1. B6Sb (space group No. 166): GGA-PBEsol volume per atom 10.2 Å³/atom